First-principles data

Task: estimate the DFT (LDA) result for Sn3Se4S2 (Cm, No. 8) (remark: doubtful: it includes the strain energy of another functional's geometry).
Answer: mixing enthalpy with respect to R-3m SnS2 and R-3m SnSe2 6.753 meV atom⁻¹